| formula | symmetry | case | theory | remark | surface energy [J/m²] |
|---|---|---|---|---|---|
| KAl2GeAs | No. 14 | (100) slab | r²SCAN+rVV10 | may be polar | 0.90 |